Calculated properties

Crystal & Symmetry & Functional & Shear modulus (Hill average) [GPa] & Young's modulus (Hill average) [GPa] & Poisson's ratio (Hill average) \\
\hline
YGaCl4 (yttrium gallium chloride) & C2/m & r²SCAN+rVV10 & 7.60 & 19.62 & 0.291 \\